At the DFT-PBEsol level, the band of the bend of OH bonded to Hf and Si (one mode per cell) at the reacting site before the step O-HfBr3* + H → O-HfBr2* + HBr (earlier: HfBr4 binds at O-H and loses Br as HBr) on hydroxylated α-cristobalite SiO2(101) (single silanols, 4.9 OH/nm²) (1.6 nm² cell) (remark: not checked against measurements; rough, from few k-points) shows an IR band intensity per simulation cell (sum over both field directions parallel to the surface) of 130 km/mol.
At the DFT-r2SCAN level, a Zn atom (neighbours O at 1.86, 2.00, 2.09 and 2.29 Å; nearest metal Ga at 2.85 Å; 3.85 Å from the defect) at an O vacancy (charge +2; the missing O was bonded to 2 Ga and 2 Zn; nearest metals Ga at 2.1 Å, Ga at 2.3 Å, Zn at 2.4 Å, Zn at 2.7 Å and Ga at 3.6 Å) in amorphous gallium-zinc oxide (2:1 Ga:Zn) (remark: such values missed their lab check; a learned potential made the glass; the sign means little, as η is near 1) shows a ⁶⁷Zn quadrupole coupling constant (C_Q) of -34.7 MHz and a quadrupole asymmetry parameter η of 0.90.
At the DFT-PBEsol level, the anatase polymorph of TiO2 with 4 Mg and 8 Sb incorporated substitutionally at Ti sites for every 12 formula units (lowest arrangement found, stress-free, space group Cm, the ideal anatase cell's axes a ≤ b) (remark: not checked against measurements; includes local shifts around the defects) shows an ionic polarisation using formal charges of 2.5 μC cm⁻².
At the r²SCAN molecular dynamics level, one impact of a neutral 35 eV Ar atom on reconstructed, unterminated β-Si3N4(0001) slab (incident along the normal, aimed at a point 0.1 Å from the highest atom, which is N, on a line that passes 0.10 Å from N at the top and 1.47 Å from Si 0.6 Å below the top, slab at 0 K) (remark: not checked against measurements; the slab is thin for this impact; one trajectory, not a mean) shows an outgoing kinetic energy of the scattered argon projectile of 2.07 eV, an Ar energy retention on reflection of 5.9 %, an off-normal exit angle of the reflected Ar projectile of 24 ° and a total scattering angle of reflected Ar with respect to the incident beam direction of 156 °.